Simulation summary

* HfCdP2 [P3m1]: r2SCANh formation energy per atom -0.7 eV per atom
* Zn2Te3O8 [C2/c], (001) surface: r2SCAN E_surf 0.4 J/m^2
* Sr2Bi2CuTi3O12(101) slab [C2, monoclinic]: r2SCAN ionization potential (IP) 5.7 eV
* Sc6Fe17Ga6As [Fm-3m, cubic]: r2SCAN net spin moment 1.5 μB per atom